DFT results

- Pca2_1 ZrO2 (101) slab in vacuum (8 cation layers), ε_biaxial = +3%, bare slab, polar axis ∥ [001]: r²SCAN+rVV10 (remark: this method missed its lab check; it may have no barrier to the lower form; only metastable) Δd_1,2/d_bulk (cation layers counted from the positive-polarization face) -29.2 %, Δd_2,3/d_bulk (cation layers counted from the positive-polarization face) 16.4 %, Δd_3,4/d_bulk (cation layers counted from the positive-polarization face) -8.9 %, Δd_4,5/d_bulk (cation layers counted from the positive-polarization face) 3.9 %, Δd_5,6/d_bulk (cation layers counted from the positive-polarization face) -4.0 %, Δd_6,7/d_bulk (cation layers counted from the positive-polarization face) 0.9 %
- unsupported (101) nanosheet comprising 8 cationic layers of t-HfO2 (P42/nmc), Miller indices based on a 3.6 × 3.6 × 5.2 Å unit cell, relaxed in-plane lattice constants, areas taken before relaxation, unpassivated: r²SCAN+rVV10 (remark: this method missed its lab check; the film left that phase as it relaxed, and what it became depends on the search) relative change in interlayer spacing from the bulk value for cation layers 1 and 2 (layer 1 at the surface, mean of the two faces) 18.3 %, relative change in interlayer spacing from the bulk value for cation layers 2 and 3 (layer 1 at the surface, mean of the two faces) 18.9 %, relative change in interlayer spacing from the bulk value for cation layers 3 and 4 (layer 1 at the surface, mean of the two faces) 19.2 %, relative change in interlayer spacing from the bulk value for cation layers 4 and 5 (layer 1 at the surface, mean of the two faces) 19.3 %